Sc-Au-In compound ScAuIn [P-62m, hexagonal], (10-10)-oriented surface, 17.6-Å-thick slab; HSE06 hybrid DFT (remark: doubtful: it includes the strain energy of another functional's geometry); E_surf: 1.4 J m⁻²